DFT results

Fm-3m Li2Se(110) on F-43m InP(110) | r2SCAN+rVV10 | work of separation 1.15 J/m² | minimum distance across the interface d_min 2.50 Å | interface dipole barrier -0.866 eV
CrB(111) (Cmcm)/Ba2ZrS4(001) (I4/mmm) stack | r2SCAN+rVV10 | minimum distance across the interface d_min 1.93 Å | interface dipole barrier 2.56 eV
SrSe(100) (Fm-3m)/YNiBi(100) (F-43m) junction, lattice match 2 | r2SCAN+rVV10 with HSE06 band edges | band offset VBM(SrSe) − VBM(YNiBi) -2.88 eV | band offset CBM(SrSe) − CBM(YNiBi) -0.156 eV
HfGe2(010) (Cmcm)/SrH2(100) (Pnma) stack | r2SCAN+rVV10 (remark: this method failed a lab check: work of separation) | work of separation 2.12 J/m²
Fd-3m Ge(110) on F-43m AlP(110) | r2SCAN+rVV10 with HSE06 band edges | band offset VBM(Ge) − VBM(AlP) 1.96 eV | band offset CBM(Ge) − CBM(AlP) 0.362 eV
PtO2(010) (Pnnm)/SnO2(110) (P42/mnm) junction, lattice match 2 | r2SCAN+rVV10 with HSE06 band edges | band offset VBM(PtO2) − VBM(SnO2) 0.985 eV | band offset CBM(PtO2) − CBM(SnO2) 0.246 eV
Al(111) (Fm-3m)/LiPd(10-11) (P-6m2) stack | r2SCAN+rVV10 | work of separation 2.78 J/m² | minimum distance across the interface d_min 2.51 Å | Φ(Al) − Φ(LiPd) 0.318 eV
Sn(101) (I41/amd)/IrSi(011) (Pnma) stack, lattice match 4 | r2SCAN+rVV10 | work of separation 1.92 J/m² | minimum distance across the interface d_min 2.63 Å | Φ(Sn) − Φ(IrSi) -0.835 eV